Calculated properties

Q: What does scalar-relativistic ωB97M-V give for an isolated neutral La–Bi atom pair (head-on impact, CM-frame energies, lowest electronic state obtained) (remark: not checked against measurements; lacks spin-orbit coupling, which matters here)?
A: The internuclear separation at closest approach for E = 1 eV is 2.258 angstrom, the internuclear separation at closest approach for E = 3 eV is 2.159 angstrom, the internuclear separation at closest approach for E = 10 eV is 1.955 angstrom, the internuclear separation at closest approach for E = 30 eV is 1.690 angstrom and the internuclear separation at closest approach for E = 100 eV is 1.354 angstrom.

Task: estimate the PBEsol ΔSCF on r2SCAN geometries result for B on Ge's site next to P on Ge's site in diamond-cubic Ge [Fd-3m] (at the measured lattice, charge 0, atom: P with 1 B at 2.06 Å and 3 Ge at 2.45 Å, part of the defect) (remark: such values missed their lab check, which had only other elements; one k-point can split like atoms by about 0.3 eV; less sure, as charge may have moved towards the hole).
Answer: P 2p BE shift referenced to the phosphorus-on-germanium defect with charge +1 -0.13 eV

Q: What does RPBE//rev-vdW-DF2 give for the dissociation of adsorbed HI into adsorbed H and I on the Al-terminated γ-TiAl(110) surface (remark: not checked against measurements)?
A: The reaction energy for separately adsorbed reactants and products is -1.58 eV.

Task: estimate the rev-vdW-DF2//r2SCAN+rVV10 result for the etch step (*N)ZrF3 + H2O(g) → *NH + ZrF3(OH)(g) (H2O breaking the last Zr-N back bond; once the site has reacted with 2 HF; Zr in place of the reacting Si atom; the site also has a dative bond to *NH2) on (0001) surface of β-Si₃N₄ terminated by NH₂ (6.0 nm⁻²) and NH (6.0 nm⁻²) (lateral cell size: 1.50 nm²) (remark: not checked against measurements).
Answer: E_ads = E(surface + reactant) − E(surface) − E(reactant) -0.48 eV, reaction energy from separated reactants to separated products 0.67 eV, final-state energy relative to the separated reactants (products still adsorbed) -0.85 eV and energy required to desorb the volatile reaction product 1.52 eV